PBE predicts that NiCoSi4 (space group R-3m) has a unit cell dimension a of 3.803 Å and a lattice constant c of 18.66 Å. PBE predicts that F substituting for C (next to 3 Nb and 3 Ta) in TaNb3C2 (space group P3m1) (1 in 8) has a unit cell dimension a of 3.141 Å, a lattice constant c of 9.962 Å, an average distance from the impurity site to the 6 nearest atoms of 2.322 Å and a volume change per atom of 0.580 %. PBEsol predicts that an As substitutional on S in cooperite (platinum(II) sulfide) (12.5% As doping, -0.75% biaxial strain in the (001) plane) has a unit cell dimension a of 3.449 Å, a lattice constant c of 6.210 Å, an average distance from the impurity site to the 4 nearest atoms of 2.352 Å and a volume change per atom of 1.701 %. r²SCAN predicts that Nb substituting for Ti in HfZr2TiSi4 (space group Pm) (1 in 4) has a unit cell dimension a of 5.227 Å, a b lattice parameter of 3.747 Å, a lattice constant c of 6.866 Å, an average distance from the impurity site to the 7 nearest atoms of 2.720 Å and a volume change per atom of 0.050 %. r²SCAN gives In4Sb3P (space group P-43m) a unit cell dimension a of 6.392 Å. PBE predicts that In<sub>2</sub>Ga<sub>2</sub>AlAs<sub>5</sub> (space group R3m) has a unit cell dimension a of 4.189 Å, a lattice constant c of 51.39 Å, a theoretical density of 4.915 g/cc, a mean nearest-neighbor separation of 2.534 Å and a min. internuclear distance of 2.482 Å. rev-vdW-DF2 predicts that Pt<sub>3</sub>S<sub>2</sub>Se<sub>4</sub> (space group C2/m) has a unit cell dimension a of 12.01 Å, a b lattice parameter of 3.708 Å, a lattice constant c of 8.178 Å, a theoretical density of 8.855 g/cc, a mean nearest-neighbor separation of 2.463 Å and a ∠(a, c) of the conventional cell of 96.10 deg. r²SCAN predicts that Al<sub>4</sub>AsSb<sub>2</sub>P (space group Pm) has a unit cell dimension a of 7.190 Å, a b lattice parameter of 4.155 Å and a lattice constant c of 7.218 Å. PBEsol predicts that molybdenum monocarbide (MoC) (space group P6<sub>3</sub>/mmc) has a unit cell dimension a of 2.887 Å and a lattice constant c of 5.675 Å. PBEsol predicts that a Co substitutional on W in WMoCuAl<sub>5</sub> (space group P4/mmm) (substituted fraction x = 1/4) has a unit cell dimension a of 3.755 Å, a lattice constant c of 8.104 Å, an average distance from the impurity site to the 12 nearest atoms of 2.735 Å and a volume change per atom of -0.912 %. PBE+D3(BJ) gives BiSb<sub>3</sub>Te<sub>6</sub> (space group Pm) a unit cell dimension a of 7.455 Å, a b lattice parameter of 4.300 Å, a lattice constant c of 10.25 Å, a theoretical density of 6.981 g/cc, a mean nearest-neighbor separation of 3.029 Å and a ∠(a, c) of the conventional cell of 104.1 deg. PBE gives a Pt substitutional on Ir in IrCuAl<sub>4</sub> (space group R-3m) (substituted fraction x = 1/4) a unit cell dimension a of 4.141 Å, a lattice constant c of 20.32 Å, an average distance from the impurity site to the 8 nearest atoms of 2.570 Å and a volume change per atom of 0.294 %.